At the MS-PBEl level, Zr₅Cd intermetallic (P4/mmm) shows a volume of 22.7 Å^3/atom.

At the DFT-LDA level, GeSb₂Te₄ (R3m) shows a volume of 30.3 Å^3/atom.

According to r²SCAN+rVV10, ZnCdAl2Cl8 (P1) has a volume of 25.8 Å^3/atom.

At the hybrid DFT (HSE06) level, Hf₆ZnAg₅ intermetallic (Cmm2) shows a volume of 19.5 Å^3/atom.

At the rVV10 level, ordered MoOBr₃.₅Cl₀.₅ (P1) shows a volume of 25.6 Å^3/atom.

According to mBEEF, CsSiO₆I (P312) has a volume of 16.0 Å^3/atom.

According to PET-OMat-S+D3(BJ) (machine-learned potential), CsHSe (P21/m) has a volume of 32.7 Å^3/atom.

According to hybrid DFT (HSE06), Ga₂GeTe (I4̄2d) (biaxially strained by +3% in the (001) plane) has a volume of 27.7 Å^3/atom.